Simulation summary

| compound | space group | theory | ρ_calc [g/cm3] | mean nearest-neighbour distance [Å] | a-axis lattice constant [Å] | average nearest-neighbor distance at the 2-coordinate S site [Å] |
|---|---|---|---|---|---|---|
| RbOs₂S₆ | Fd3̄m, no. 227 | PBEsol | 5.171 | 2.449 | 11.91 | 2.318 |